{"formula": "an O vacancy with added N near the interface of amorphous SiO2 on amorphous InGaZnO4 (model 2)", "case": "0.5 Å into the amorphous InGaZnO4 from interface 1", "xc": "HISS", "remark": "one site in one model; includes a wider rearrangement of the stack; the same calculation in HSE06 missed its lab check", "E(+3/0) − EV, with EV of amorphous InGaZnO₄ [eV]": 1.35}